{"compound": "NpPaSr₂O₈", "space_group": "P2/m, monoclinic", "method": "r2SCAN", "effective hole mass mh along the reciprocal axis a* [m₀]": 1.7, "hole effective mass along the b axis [m₀]": 5.8, "effective mass of holes in the c direction [m₀]": 6.1}